First-principles data

Crystal	Symmetry	System	Functional	Remark	IP [eV]	observed
CdMgSe2 (010)	Cm	film thickness 8.5 Å	r²SCAN	-	6.3	-
Cl6InNiRb (11-20)	P312	film thickness 6.3 Å	HSE06	-	8.0	-
Cd2Hg3S2Te3 (11-20)	R3m	film thickness 8.8 Å	HSE06	-	5.7	-
GeO6Pd2	-	neutral vacant O site (VO) (next to 3 Pd) in a sheet, supercell of 27 atoms	r²SCAN	doubtful	8.0	-
Pb3S4Sn (010)	P21/m	film thickness 6.2 Å	r²SCAN	-	4.5	-
Ag2CuSe4Sn (100)	I-4	film thickness 11.7 Å	r²SCAN	-	5.2	-
aluminum arsenide (110)	-	film thickness 4.0 Å	HSE06@PBE	-	6.1	AlAs (F-43m): ionisation energy 6 eV
K2NiF4-type Ca2SiO4	I4/mmm	(100) surface, 5.3 Å film	LDA	-	4.0	-
Hg3MgSeTe3 (11-20)	R3m	film thickness 4.5 Å	r2SCAN+D4	-	5.5	-
SbAsO3	-	sheet	HSE06	-	6.7	-
Cu2SeSiTe2 (110)	Cmc21	film thickness 12.1 Å	r²SCAN	-	5.0	-
Hf3S8Zr	R-3m	sheet, layer count 2	HSE06+D3	-	7.0	-
bismuth niobate (110)	Cmc21	film thickness 3.8 Å	MS2	-	7.1	-
C4HfSiZr2 (11-20)	P3m1	film thickness 6.9 Å	r²SCAN	-	3.2	-
ScTe4 (100)	P4/mcc	film thickness 12.6 Å	OFR2	-	5.2	-
Ga3NPSb (11-20)	P3m1	film thickness 7.5 Å	v2-sregTM	-	4.9	-